DFT results

With r²SCAN, we obtain for rhombohedral FeFrF6 [R-3m, No. 166] a largest local spin magnetic moment μ_spin of 2.412 μB.